- rhombohedral AlGaCuSr (space group R3m, #160): r2SCAN real part of the dielectric constant at a wavelength of 633 nm -2.4, imaginary permittivity ε″ at 633 nm 11